DFT results

Task: estimate the r2SCAN meta-GGA result for VNiRhPt (space group I-4m2).
Answer: elastic stiffness C11 354 GPa, elastic stiffness C12 201 GPa, elastic stiffness C13 186 GPa, elastic stiffness C33 364 GPa, elastic stiffness C44 147 GPa and elastic stiffness C66 195 GPa

Q: What does r2SCAN meta-GGA give for Ca4TlPb3 (space group P4/mmm)?
A: The volume-normalised absorption cross-section of a small spherical particle in water over 400–700 nm is 37 μm²/μm³ and the volume-normalised absorption cross-section of a small spherical particle in water over 700–1350 nm is 2.4 μm²/μm³.

Q: What does r2SCAN meta-GGA give for VSb2 (space group C2/m)?
A: The ρλ along the worst axis is 275 ×10⁻¹⁶ Ω m².

Task: estimate the r2SCAN meta-GGA result for Sr₃PuO₆ (space group R-3).
Answer: V/N 17.3 Å³/atom